## PbSi3CGe3 (space group P3m1)
HSE06 results
theoretical band gap: 0.00 eV

## CuAl2-type dichromium boride, external pressure of 3 GPa
PBEsol results
theoretical band gap: 0.00 eV
measured: Cr2B (tetragonal, I4/mcm) at ambient pressure: band gap = 0 eV (metallic, no gap)

## PtCoAl (space group Pnma)
PBEsol+DMFT results
theoretical band gap: 0.00 eV

## In2Al4As5P (space group P3m1)
GW (G₀W₀@HSE06) results
theoretical band gap: 1.90 eV